AgCuZnSiSe4 (I-4, #82) was studied in DFT-PBEsol (remark: doubtful: the gap is so narrow that the bands may be inverted), where its electron band mass equals 0.06 m_0.
Within DFT (LDA), Ca2RuH6 (Fm-3m) (on the lattice of Sr2RuH6) is found to have an electron band mass of 0.69 m_0.
Within DFT-r2SCAN, Ag3TlBi2O6 (C2/m, #12) is found to have an electron band mass of 0.75 m_0.
K3La3S3TeSe2 (Cm) was studied in DFT-r2SCAN (remark: doubtful), where its electron band mass equals 0.69 m_0.
In5NP3As (Imm2) was studied in DFT-HSE06, where its electron band mass equals 0.05 m_0.
Within DFT-PBEsol, CsNaAsH (P3m1, #156) is found to have an electron band mass of 0.23 m_0.
GaAlB2As4 (Amm2, #38) was studied in DFT-PBEsol (remark: doubtful), where its electron band mass equals 0.27 m_0.
Within r2SCAN+D3(BJ), Si3GeTe4I4 (P1, #1) is found to have an electron band mass of 0.22 m_0.
Within MS1, RaGa2Br6 (R3, #146) is found to have an electron band mass of 1.43 m_0.
Within r2SCAN+rVV10, BeAg2TiSe4 (I-4, #82) is found to have an electron band mass of 1.08 m_0.
Within DFT (LDA), CsRb2MgCl5 (Immm, #71) is found to have an electron band mass of 0.46 m_0.
Within AM05, MgZn2Hg3Se4Te2 (Cm, #8) is found to have an electron band mass of 0.06 m_0.
Al2GaP3Ge3S3 (P31m) was studied in rVV10, where its electron band mass equals 0.35 m_0.
Mg2Zn3S2SeTe2 (Cm, #8) was studied in DFT-PBEsol, where its electron band mass equals 0.15 m_0.
SrGeN2O8 (C2/m) was studied in DFT-HSE06, where its electron band mass equals 0.72 m_0.
Within DFT-PBEsol, MgZn4SeTe4 (Imm2, #44) is found to have an electron band mass of 0.10 m_0.
Within DFT-r2SCAN, Ga7P6Sb (R3m, #160) (remark: doubtful: the gap is so narrow that the bands may be inverted) is found to have an electron band mass of 0.20 m_0.
Within AM05, Zn2Ga2O5 (R3m) is found to have an electron band mass of 0.20 m_0.
Within OFR2, CuAgBi2O4 (C2/m, #12) is found to have an electron band mass of 0.35 m_0.
Within DFT-r2SCAN, TaNb3Co4Si4 (P-43m, #215) is found to have an electron band mass of 0.24 m_0.
Y2ZnTiO6 (R-3, #148) was studied in DFT-r2SCAN (remark: doubtful), where its electron band mass equals 2.71 m_0.
Within rev-vdW-DF2, ordered In0.4Ga0.6N (Imm2, #44) is found to have an electron band mass of 0.07 m_0.
InYTe2 (R3m, #160) was studied in vdW-DF2, where its electron band mass equals 0.52 m_0.
Ca2AlGaO5 (Cm, #8) was studied in SCAN+rVV10, where its electron band mass equals 0.41 m_0.
Within DFT-HSE06, Pb2HfTiSe6 (P-1, #2) is found to have an electron band mass of 0.46 m_0.
HfNb3O6 (R-3, #148) was studied in mTASK, where its electron band mass equals 2.70 m_0.
In5P2As3 (I-4m2) was studied in r2SCAN+D4, where its electron band mass equals 0.03 m_0.
Ag2Ga2SeTe3 (C2, #5) was studied in HISS, where its electron band mass equals 0.12 m_0.
Within DFT-PBEsol, ordered Rb0.8K0.2H (R-3m, #166) (remark: doubtful) is found to have an electron band mass of 0.47 m_0.
Within DFT-r2SCAN, Rb3TaS2Se2 (Fmm2, #42) is found to have an electron band mass of 1.06 m_0.
Within r2SCAN+D3(BJ), InS3 (P1) is found to have an electron band mass of 0.42 m_0.
Within DFT-r2SCAN, BaSrCa2O4 (P4/mmm, #123) is found to have an electron band mass of 0.55 m_0.